DFT results

We ran DFT-HSE06 on orthorhombic CoSi in Immm and found that its lowest ω_opt(Γ) (< 0 if imaginary) is 190.1 cm-1.
We ran DFT-PBEsol on Au3TaSe2Te2 in Cmm2 (remark: without LO-TO splitting) and found that its ω_max(Γ) is 243 cm-1.
When K4SeS3 in P3m1 is calculated with PET-OMAD-S (machine-learned potential), the bulk modulus is 17 GPa.
When cubic RhMnTiGe in F-43m (-1.6% (001) biaxial strain) is calculated with PBEsol+DMFT, the largest local d moment surviving at long times in the paramagnet is 0.088 μB and the largest instantaneous d-shell moment m_inst is 1.787 μB.
We ran DFT-r2SCAN on rhombohedral GaBiF6 in R-3 (+0.5% (11-20) biaxial strain) and found that its volume is 15 Å^3/atom.
We ran DFT-PBEsol on monoclinic ZnCu2SiS2Te2 in C2 (+1.5% (001) biaxial strain) and found that its volume is 22 Å^3/atom.
We ran optB86b-vdW on SrBiBS4 in C2/m (+1.2% biaxial strain in the (100) plane) and found that its computed min. direct gap is 1.904 eV.
We ran rVV10 on triclinic N4IBr3Cl4 in P-1 and found that its formation energy per atom is -0.3 eV atom⁻¹.
We ran DFT-r2SCAN on monoclinic Ga2Si2O7 in C2/m and found that its mh* (harmonic average over directions) is 1.622 m₀.
We ran DFT-r2SCAN on Li6OTe2 in P-3m1 and found that its mh* (harmonic average over directions) is 0.482 m₀.
We ran DFT-PBEsol on YGe3 in Cmcm (+0.8% biaxial strain in the (010) plane) and found that its lowest ω_opt(Γ) (< 0 if imaginary) is 57.70 cm-1.
When δ1-MoN is calculated with DFT-r2SCAN (remark: without LO-TO splitting), the ω_max(Γ) is 502 cm-1.